DFT results

1. TiHfCN (space group R3m), Ta substituting for Hf, 1 in 7: r2SCAN meta-GGA D(E) averaged from about 0.4 eV below to about 0.4 eV above EF 0.288 states/eV per atom
2. NbSnS₂Se₂ (space group No. 156), Fe substitutional on Nb (Fe(Nb)), 1 in 4: rev-vdW-DF2 (remark: doubtful) D(E) averaged from about 0.4 eV below to about 0.4 eV above EF 0.293 states/eV per atom
3. delta-molybdenum mononitride (space group No. 186), W substitutional on Mo (W(Mo)) (site 2 of 2), 1 in 16: r2SCAN meta-GGA D(E) averaged from about 0.4 eV below to about 0.4 eV above EF 0.364 states/eV per atom
4. 2H-WSSe (space group No. 186), nanosheet, 2 layers: r²SCAN+D3(BJ) electron effective mass m* 0.33 m₀
5. Au₂Ag₃Cu₃ intermetallic (space group No. 99), Cd substitutional on Au (Cd(Au)) (next to 4 Ag and 8 Cu), 1 in 8: PET-OMat-S (machine-learned potential) substitution energy E_sub 0.27 eV
6. Hf₂CN (space group No. 59): DFT (PBEsol) formation enthalpy -1.57 eV per atom
7. Cs₄SnPb₃I₁₂ (cesium tin lead iodide) (space group No. 229): optB88-vdW mean atomic volume 51.8 Å^3/atom
8. NbMoSe₄ (niobium molybdenum selenide) (space group No. 51), S substitutional on Se (S(Se)) (next to 1 Mo and 2 Nb), 1 in 16: GFN1-xTB (tight binding) D(E) averaged from about 0.4 eV below to about 0.4 eV above EF 0.546 states/eV per atom